{"formula": "ZrV3Ni8Ga4", "sg": "No. 221", "xc": "r²SCAN", "electronic density of states near the Fermi level (within about 0.4 eV) [states/eV per atom]": 0.755, "mixing energy relative to VNi2Ga and ZrNi2Ga in the Fm-3m structure [meV per atom]": 9.103}
{"formula": "CoPt5Cu4", "sg": "P4/mmm", "case": "(101) surface, 10.8 Å film", "xc": "HSE06", "remark": "doubtful: it includes the strain energy of another functional's geometry", "surface energy [J/m^2]": 1.87}
{"formula": "Hf2O", "sg": "No. 58", "case": "substitutional selenium on the oxygen site (Se_O), 1 in 8", "xc": "mTASK", "electronic density of states near the Fermi level (within about 0.4 eV) [states/eV per atom]": 0.270}
{"formula": "Al3B2As5", "sg": "R3m", "case": "(11-20) surface, 7.5 Å film", "xc": "LDA", "ionization potential (IP) [eV]": 5.35}
{"formula": "BaCaAg2Zn2", "sg": "P-3m1", "xc": "HSEsol+SOC", "electronic density of states near the Fermi level (within about 0.2 eV) [states/eV per atom]": 0.513}
{"formula": "CaPd3S4", "sg": "No. 223", "case": "neutral palladium vacancy (V_Pd), 32-atom cell", "xc": "r²SCAN", "calculated highest occupied to lowest unoccupied eigenvalue gap [eV]": 0.000}
{"formula": "TaPt2SSe5", "sg": "Cm", "case": "sheet, 2 layers", "xc": "LDA", "calculated band gap [eV]": 0.00}
{"formula": "ErMn2Ge2", "sg": "No. 139", "case": "(100) surface plane, 3.9 Å film", "xc": "r²SCAN", "electronic density of states near the Fermi level (within about 0.2 eV) [states/eV per atom]": 0.804, "spin polarisation of the electronic states near the Fermi level [%]": -52.44, "largest atomic spin magnetic moment [μ_B]": 3.872}
{"formula": "stannite Cu2HgSnTe4", "case": "substitutional iron on the copper site (Fe_Cu), 1 in 8", "xc": "BLYP", "remark": "doubtful: it includes the strain energy of another functional's geometry", "ΔE_sub [eV]": 0.39}
{"formula": "Sc6MnGa5", "sg": "No. 71", "case": "(001) surface plane, 13.9 Å film", "xc": "r²SCAN", "workfunction [eV]": 3.97}
{"formula": "BaSr2AlO", "sg": "P4/mmm", "xc": "LDA", "remark": "doubtful: the cell and its end members may not have kept one structure", "mixing energy relative to Ba3AlO and Sr3AlO in the Pm-3m structure [meV per atom]": 5.373}
{"formula": "IrCo2Al3", "sg": "No. 123", "case": "substitutional indium on the iridium site (In_Ir), 1 in 4", "xc": "rVV10", "electronic density of states near the Fermi level (within about 0.4 eV) [states/eV per atom]": 0.429, "spin polarisation of the electronic states near the Fermi level [%]": 17.28, "largest atomic spin magnetic moment [μ_B]": 0.511}
{"formula": "IrRhZnSi", "sg": "No. 216", "xc": "PBEsol", "elastic tensor component C44 [GPa]": 78.93, "Poisson's ratio (Voigt–Reuss–Hill average)": 0.391, "vL (polycrystal) [km/s]": 5.132, "transverse wave speed cT in a polycrystalline solid [km/s]": 2.169, "θD from elastic constants [K]": 311.5}
{"formula": "PdGa5", "sg": "No. 140", "case": "substitutional nickel on the palladium site (Ni_Pd), 1 in 4", "xc": "PBEsol", "ΔE_sub [eV]": 0.41}
{"formula": "MgZnS2", "sg": "No. 26", "case": "(010) surface plane, 20.3 Å film", "xc": "mBEEF", "ionization potential (IP) [eV]": 6.55}
{"formula": "Mo4SeTe7", "sg": "No. 8", "case": "neutral molybdenum vacancy (V_Mo) (site 4 of 4), 24-atom cell, from the pure elements", "xc": "r2SCAN+rVV10", "ΔEf [eV]": 3.48}